First-principles data

Al4AgCuNi6 (I4/mmm, #139) by AM05 -> enthalpy of formation -0.43 eV/atom
Sn6CoMn5 (Immm, #71) by HSE06 (remark: doubtful) -> enthalpy of formation -0.01 eV/atom
Cd4GeSiO8 (P2/m) by HSE06 -> enthalpy of formation -1.54 eV/atom
Sn2ZnSe3 (I4/mmm, #139) by PBEsol -> enthalpy of formation -0.38 eV/atom
Ru2ZrHfN4 (P3m1, #156) by LDA (remark: doubtful: it includes the strain energy of another functional's geometry) -> enthalpy of formation -0.99 eV/atom
C13H6F4O4Se (P212121, #19) by LDA -> enthalpy of formation -0.53 eV/atom
AlMn3B4 (Pmmm, #47) by LDA (remark: doubtful: it includes the strain energy of another functional's geometry) -> enthalpy of formation -0.42 eV/atom
InNa2BO4 (I-4, #82) by LDA -> enthalpy of formation -2.10 eV/atom
HfPdPtAl (F-43m) by HSE06 -> enthalpy of formation -1.10 eV/atom
LaNa2BiS4 (P2/m) by PBEsol -> enthalpy of formation -1.32 eV/atom
EuGe2-type BaSi2 by SG4 -> enthalpy of formation -0.45 eV/atom [experimental value: BaSi2 (Pnma): formation enthalpy = -36.6 kcal/mol (298 K)]
SnAlPd (R3m, #160) by MS-PBEl (remark: doubtful: it includes the strain energy of another functional's geometry) -> enthalpy of formation -0.34 eV/atom